First-principles data

We ran r2SCAN on Sc4Co3Au (P4/mmm) and found that its log moment slope with log volume is 1.41 and its hydrostatic bulk modulus is 104 GPa.

We ran r2SCAN shifted to the HSE06 gap on AgPd(SO4)2 (C2/m) and found that its refractive index at 589 nm (at 40° from a) is 2.40, its refractive index at 589 nm (at 38° from c) is 2.18 and its refractive index at 589 nm (along b) is 2.36.

When KTl3Mo2O8 (P-3m1) is calculated with HSE06, the calculated least direct gap is 4.59 eV, the calculated band gap with spin-orbit coupling is 4.13 eV and the calculated least direct gap with spin-orbit coupling is 4.38 eV.

When MnPt3Al2 (Imma) is calculated with r2SCAN, the nearest neighbours (Pt–Al) is 2.59 Å and the nearest neighbours (Mn–Mn) is 2.73 Å.

We ran r2SCAN on V3Cr2Pd (P4/mmm) and found that its interband ε2 (0.5 eV) is 91, its interband ε2 (0.75 eV) is 62, its interband ε2 (1 eV) is 41, its interband ε2 (1.25 eV) is 30, its interband ε2 (1.5 eV) is 29 and its interband ε2 (2 eV) is 25.

We ran r2SCAN on V4CP2N (P-3m1) and found that its states at the Fermi level per eV per atom of its element (V 3d) is 0.97, its states at the Fermi level per eV per atom of its element (C 2p) is 0.074, its states at the Fermi level per eV per atom of its element (P 3p) is 0.14 and its states at the Fermi level per eV per atom of its element (N 2p) is 0.096.

When Rh3Bi2S2 (R-3m) is calculated with r2SCAN, the calculated band gap with spin-orbit coupling is 0.00 eV.

When ZrTiN (C2/m) is calculated with r2SCAN, the mean interband ε2 from 800 to 2500 nm is 27.